Calculated properties

r2SCAN meta-GGA gives a Ga atom (bonded to 4 O; 3.78 Å from the defect) at an O vacancy holding two H (charge 0; as two H on metals; the missing O was bonded to 2 Ga and 1 Zn; nearest metals Ga at 1.7 Å, Ga at 1.9 Å, Zn at 2.0 Å, Zn at 3.8 Å and In at 3.9 Å) in amorphous InGaZnO<sub>4</sub> (a-InGaZnO<sub>4</sub>) (remark: not checked against measurements; a learned potential made the glass; with the core hole its sign may differ) an initial-state Ga 1s binding energy relative to the average for gallium in the defect-free film of 0.31 eV and an initial-state Ga 1s core-level shift (CLS) from the same atom's binding energy in the pristine structure of -0.04 eV.

PBE0-D3(BJ)//ωB97X-D3(BJ) gives the gas-phase dissociative ionization e⁻ + MoCl2(CO) → MoCl2 + CO⁺ + 2 e⁻ (remark: not checked against measurements; a ground state's spin is unsure) an E<sub>th</sub> (thermochemical, 0 K) of 15.19 eV.